Computed values

formula  space group  system  method  remark  surface energy γ [J/m²]
ScTi2O5(10-1)  C2/c  -  DFT-r2SCAN  -  1.17
KPd2Pb2  I4/mmm  (001) surface  DFT-r2SCAN  perhaps lowered by a distortion  0.41
LaMg2Ni9  R-3m  (10-11) surface  DFT-r2SCAN  -  1.76
Mg4Zr3(0001)  R-3m  -  DFT-r2SCAN  -  0.77
Fe6Co(20-25)  R-3m  -  DFT-r2SCAN  -  2.78
LiGe3SbTe5(31-2)  Cm  -  DFT-r2SCAN  -  0.24
ZrNi4Pt(210)  F-43m  -  DFT-r2SCAN  -  2.50
Ag2HgGeSe4  I-42m  (103) surface  DFT-r2SCAN  -  0.30